Calculated properties

crystal & symmetry & theory & D_calc [g cm⁻³] & energy relative to competing phases [meV per atom] & cohesive energy Ec [eV/atom] & total density of states (TDOS) at EF [per eV per atom] \\
\hline
PtAsSe & P2₁3, cubic & r2SCAN+rVV10 & 10.14 & 82 & 4.40 & 0.51 \\